Simulation summary

Crystal, Space group, Theory, Absorptive part of the interband relative permittivity at 0.5 eV, Absorptive part of the interband relative permittivity at 0.75 eV, Absorptive part of the interband relative permittivity at 1 eV, Absorptive part of the interband relative permittivity at 1.25 eV, Absorptive part of the interband relative permittivity at 1.5 eV, Absorptive part of the interband relative permittivity at 2 eV
rhombohedral Th2Fe17 intermetallic, "R-3m, No. 166", DFT (r2SCAN), 84, 59, 39, 30, 25, 24